compound & symmetry & system & functional & remark & result \\
\hline
WMo2VTe8 & P3m1 & neutral Mo vacancy (site 1 of 2), 36-atom cell & r2SCAN+rVV10 & - & mean outward NN displacement Δr around the defect -0.028 Å; max. displacement of host atoms 0.032 Å \\
Mn2CoAl & P4mm, No. 99 & - & BEEF-vdW & doubtful: it includes the strain energy of another functional's geometry & E_f -0.12 eV/atom \\
Sr2YSbO6(11-20) slab & R-3, No. 148 & 11.7 Å thick & DFT-HSE06 & - & ionization energy 6.62 eV \\
NbNi & P4/nmm, No. 129 & - & PET-OMat-S (machine-learned potential) & - & average volume per atom 14.7 Å³ per atom \\
ZrCrAlC & P-6m2, No. 187 & - & BLYP & doubtful: it includes the strain energy of another functional's geometry & E_f -0.34 eV/atom \\
Ba3SrRu2O9 & P-3m1, No. 164 & manganese-for-ruthenium substitution, substituted fraction x = 1/6 & DFT-PBEsol & doubtful & density of states within about 0.4 eV of the Fermi energy 0.332 states/eV per atom; spin polarization near the Fermi level 33.92 %; cell spin magnetic moment 5.07 μB; maximum spin magnetic moment on a single atom 2.279 μB \\
Ba3SSe2 & P-3m1, No. 164 & bromine-for-sulfur substitution, substituted fraction x = 1/4 & DFT-r2SCAN & - & lattice parameter a 4.660 Å; unit-cell parameter c 11.36 Å; average bond length at the dopant site (6 nearest neighbors) 3.372 Å; per-atom volume change ΔV/V0 0.459 % \\
NaZn2InS4 & Cm, No. 8 & - & DFT-PBEsol & - & CBM effective mass 0.18 m_0 \\
Ta7VC8 & P-1 & neutral C vacancy (site 1 of 4), 32-atom cell & DFT-HSE06 & - & density of states within about 0.4 eV of the Fermi energy 0.293 states/eV per atom \\
Pd3Au7 & C2/m & neutral Pd vacancy (next to 10 Au and 2 Pd), 30-atom cell & BEEF-vdW & - & density of states within about 0.4 eV of the Fermi energy 0.359 states/eV per atom \\
La6In2O & Fm-3m, No. 225 & neutral lanthanum-on-indium antisite, 36-atom simulation cell, with respect to the elemental phases & DFT-HSE06 & doubtful: it includes the strain energy of another functional's geometry & E_form 2.57 eV \\
SrAuCuSi2 & I-4m2, No. 119 & - & DFT-PBEsol & - & density of states within about 0.4 eV of the Fermi energy 0.318 states/eV per atom \\